SevenNet-l3i5 (machine-learned potential) gives polar orthorhombic ZrO₂ a ΔHf of -3.3 eV/atom. Experiment gives ZrO2 (monoclinic, P21/c) a formation enthalpy of -3.74 eV/atom (298 K).
GGA-PBEsol gives Ta3V3GaGe in R3 (at 10 GPa) a volume change of -4.625 %.